First-principles data

Formula, System, Method, Remark, Ionization potential [eV]
Sb2SeTe2, "2D sheet, +0.75% in-plane biaxial strain", HSE06@PBE, doubtful, 5.61
TiSSe, "2D sheet, with the lattice vectors of SnSSe", LDA, doubtful, 6.04